Computed values

Q: What does r2SCAN+rVV10 give for MnSiTe3 in R-3?
A: The atomic volume is 28.1 Å^3/atom.

Q: What does r2SCAN meta-GGA give for Cu8Sb in I4/mmm?
A: The stiffness coefficient c11 is 215 GPa, the stiffness coefficient c12 is 85.6 GPa, the stiffness coefficient c13 is 122 GPa, the stiffness coefficient c33 is 183 GPa, the stiffness coefficient c44 is 62.0 GPa and the stiffness coefficient c66 is 16.0 GPa.